Formula; Symmetry; Functional; Calculated minimum direct band gap [eV]; Calculated density [g/cc]
GaB2N3; Cmc21; HSE06; 5.58; 4.93